Calculated properties

Crystal; Symmetry; System; Theory; Result
D022 tantalum trialuminide; I4/mmm; point defect Zr_Ta, 1 in 9; LDA; density of states N(E) averaged over approximately E_F ± 0.4 eV 0.206 states/eV per atom
Bi4Se2S; C2/m; -; GFN1-xTB (tight binding); mean atomic volume 26.5 Å^3/atom